ZrAl$_{2}$BaO$_{6}$ in #14, ε$_{biax}$ = -1.2% in the (001) plane; MACE-MPA-0 (machine-learned potential); volume per atom 14 Å^3/atom
Cu$_{3}$Hg$_{5}$ in #123; MACE-MPA-0 (machine-learned potential) (remark: doubtful: the cell is unstable against strain in DFT); C11 75.55 GPa; C12 60.23 GPa; C13 51.59 GPa; C33 65.22 GPa; C44 -17.31 GPa